Computed values

Task: estimate the DFT (r2SCAN) result for the (001) facet of Ca3 Mg1 Pd3 (Cmcm, #63) (top layer CaPd, then Ca and, on the other side, top layer Ca, then Pd).
Answer: mean surface energy 0.90 J/m² and mean tensile surface stress averaged over directions 0.7 N/m

Q: What does r2SCAN+rVV10 give for the (132) facet of F13 Sb2 (P-1, #2) (top layer F (out of Sb2F9), then half a layer of F, Sb2F8 (out of Sb2F9), half a layer of F and 2 F and, on the other side, top layer half a layer of F, then F (out of Sb2F9), 2 F, half a layer of F, Sb2F8 (out of Sb2F9) and 2 F) (remark: The work function lies outside the usual range, so it may be wrong)?
A: The mean surface energy is 0.14 J/m² and the mean tensile surface stress averaged over directions is 0.0 N/m.

Q: What does DFT (r2SCAN) give for the (10-11) facet of Ag1 Al1 Zr1 (P-6m2, #187) (top layer Ag, then Zr and, on the other side, top layer Al, then Zr)?
A: The mean surface energy is 1.54 J/m² and the mean tensile surface stress averaged over directions is 0.8 N/m.

Q: What does DFT (r2SCAN) give for the (001) facet of N6 Ta1 Zr5 (C2/m, #12) (top layer 3 N, then Zr2Ta and, on the other side, top layer 3 Zr, then 3 N)?
A: The mean surface energy is 2.60 J/m² and the mean tensile surface stress averaged over directions is -0.9 N/m.

Q: What does DFT (r2SCAN) give for the (11-23) facet of YAB (YAB) (R32, #155) (top layer O, then half a layer of O, Y (out of YO), half a layer of B, half a layer of O, half a layer of O, AlBO (out of Al2BO), O (out of 3 O) and O and, on the other side, top layer 2 O (out of 3 O), then B, Al (out of Al2BO), half a layer of O, half a layer of O, Al, half a layer of B, O (out of YO), half a layer of O and 3 O)?
A: The mean surface energy is 1.22 J/m², the filled surface states above valence top is 0.95 eV, the empty surface states below conduction bottom is 0.62 eV and the mean tensile surface stress averaged over directions is 1.5 N/m.

Q: What does DFT (r2SCAN) give for the (01-11) facet of Mg3 Nb6 O11 (P-3m1, #164) (top layer Nb4O5, then Mg and, on the other side, top layer Mg, then Nb)?
A: The mean surface energy is 1.66 J/m² and the mean tensile surface stress averaged over directions is 0.8 N/m.

Task: estimate the DFT (r2SCAN) result for the (100) facet of In2 Li1 Rh1 (Fm-3m, #225) (top layer LiRh, then 2 In and, on the other side, top layer 2 In, then LiRh).
Answer: mean surface energy 1.28 J/m² and mean tensile surface stress averaged over directions 0.9 N/m

Q: What does DFT (r2SCAN) give for the (111) facet of Co1 Nb1 Ru1 Zn1 (F-43m, #216) (top layer half a layer of Co, then Zn and, on the other side, top layer half a layer of Co, then Nb)?
A: The mean surface energy is 2.63 J/m² and the mean tensile surface stress averaged over directions is 1.2 N/m.

Q: What does r2SCAN+rVV10 give for the (101) surface of AgInTeS (I212121) (ending in Te over In and, on the other side, ending in Ag over S)?
A: The mean surface energy is 0.45 J/m² and the mean tensile surface stress averaged over directions is 0.0 N/m.

Q: What does DFT (r2SCAN) give for the (001) facet of Au1 Ca1 Si1 (Imm2, #44) (top layer Ca, then 2 Au and, on the other side, top layer Ca, then 2 Si)?
A: The mean surface energy is 1.15 J/m² and the mean tensile surface stress averaged over directions is 1.2 N/m.

Q: What does DFT (r2SCAN) give for the (01-12) facet of Ti5Al2C3 MAX phase (top layer Al, then C and, on the other side, top layer TiC, then Al)?
A: The mean surface energy is 2.87 J/m² and the mean tensile surface stress averaged over directions is 0.3 N/m.

Q: What does DFT (r2SCAN) give for the (101) surface of YNi4Al8 (I4/mmm) (ending in half a plane of Al over Al and Ni2Al2 and, on the other side, ending in half a plane of Al over YNi2Al2)?
A: The mean surface energy is 1.80 J/m² and the mean tensile surface stress averaged over directions is 1.2 N/m.

Q: What does DFT (r2SCAN) give for the (110) facet of monoclinic dicopper tin trisulfide (top layer half a layer of Cu, then S, Cu and S and, on the other side, top layer half a layer of Cu, then S)?
A: The mean surface energy is 0.41 J/m² and the mean tensile surface stress averaged over directions is -0.2 N/m.

Task: estimate the DFT (r2SCAN) result for the (10-10) facet of La1 Zn5 (P6/mmm, #191) (top layer half a layer of Zn, then 2 Zn and, on the other side, top layer half a layer of Zn, then LaZn).
Answer: mean surface energy 1.20 J/m² and mean tensile surface stress averaged over directions 1.0 N/m

Q: What does DFT (r2SCAN) give for the (01-12) facet of Mg17 Y2 (R-3m, #166) (top layer 3 Mg, then 3 Mg and 3 Mg and, on the other side, top layer 3 Mg, then 3 Mg and Y)?
A: The mean surface energy is 0.89 J/m² and the mean tensile surface stress averaged over directions is 0.4 N/m.

Task: estimate the r2SCAN+U result for the (001) facet of O7 Sc3 W1 (C2221, #20) (top layer 2 O, then ScW and, on the other side, top layer Sc2O3, then 2 O).
Answer: mean surface energy 1.15 J/m², filled surface states above valence top 0.34 eV and mean tensile surface stress averaged over directions 1.2 N/m

Q: What does DFT (r2SCAN) give for the (101) facet of Ca3 Ga4 (Immm, #71) (top layer Ca, then Ga and, on the other side, top layer Ca, then Ca and Ga)?
A: The mean surface energy is 0.88 J/m² and the mean tensile surface stress averaged over directions is -0.5 N/m.

Task: estimate the DFT (r2SCAN) result for the (101) facet of Co4 Si1 (I4/m, #87) (top layer Si, then Co and, on the other side, top layer Co, then Co, Co and Co).
Answer: mean surface energy 2.37 J/m² and mean tensile surface stress averaged over directions 1.9 N/m

Task: estimate the DFT (r2SCAN) result for the (001) facet of C1 N2 O3 Ti6 (C2/m, #12) (top layer Ti, then O, Ti and C and, on the other side, top layer N, then Ti, O, Ti and N).
Answer: mean surface energy 2.37 J/m² and mean tensile surface stress averaged over directions 2.5 N/m

Task: estimate the DFT (r2SCAN) result for the (101) surface of CaBiCr2O8 (I-4m2) (ending in O over CrO and 2 O and, on the other side, ending in O over Cr, O and 2 O).
Answer: mean surface energy 0.59 J/m² and mean tensile surface stress averaged over directions -0.5 N/m

Task: estimate the DFT (r2SCAN) result for the (011) facet of Ir2 Y1 Zr3 (Pmc21, #26) (top layer ZrIr, then Y and, on the other side, top layer YZrIr, then Zr).
Answer: mean surface energy 1.73 J/m² and mean tensile surface stress averaged over directions 2.0 N/m

Q: What does DFT (r2SCAN) give for the (100) facet of Cu1 Pt7 (Fm-3m, #225) (top layer Pt3Cu, then 4 Pt and, on the other side, top layer 4 Pt, then Pt3Cu)?
A: The mean surface energy is 2.13 J/m² and the mean tensile surface stress averaged over directions is 3.0 N/m.

Q: What does DFT (r2SCAN) give for the (111) facet of Cr3 N1 Rh1 (Pm-3m, #221) (top layer Cr3Rh, then N and, on the other side, top layer N, then Cr3Rh)?
A: The mean surface energy is 2.20 J/m² and the mean tensile surface stress averaged over directions is 1.3 N/m.

Q: What does DFT (r2SCAN) give for the (101) facet of Eu1 Ir1 Si3 (I4mm, #107) (top layer Si, then Si and Ir and, on the other side, top layer Eu, then Si)?
A: The mean surface energy is 1.37 J/m² and the mean tensile surface stress averaged over directions is 1.4 N/m.